Calculated properties

Within HSE06, Tl2TeI2Br4 (I4/m) is found to have a calculated band-gap energy of 2.3 eV.